Q: What does r²SCAN give for an O atom (bonded to 3 In and 1 Zn; 3.14 Å from the defect) at an O vacancy holding one H (charge -1; as H on metal; the missing O was bonded to 1 In, 1 Ga and 1 Zn; nearest metals Zn at 1.6 Å, In at 2.0 Å, Ga at 2.5 Å, Zn at 3.1 Å and Zn at 3.5 Å) in amorphous InGaZnO4 (cooled at 270 K/ps) (remark: such values missed their lab check; a learned potential made the glass; it may ionize in a larger cell; metals trap two of the electrons, and in HSE06 such forms are almost never as stable as charge +1; includes a lasting rearrangement of the glass)?
A: The quadrupole coupling C_Q of ¹⁷O is 1.29 MHz and the field-gradient asymmetry η is 0.18.